First-principles data

When cyclo-CCH(O)CH₂CH₂CCHCH₂CH adsorbed on Rh(111) is calculated with RPBE//rev-vdW-DF2 (remark: the same calculation in rev-vdW-DF2 missed its lab check), the energy of formation from H₂O(g), CH₄(g) and H₂(g) is 10.74 eV. When the Al(CH₃CH(CH₃)O)(C₂H₅) surface species on γ-TiAl(110) cut so that Al forms the outermost layer is calculated with optB88-vdW//rev-vdW-DF2 (remark: the same calculation in rev-vdW-DF2 missed its lab check), the formation energy taking Al(s), CH₄(g), H₂O(g) and H₂(g) as the reference states is 0.59 eV.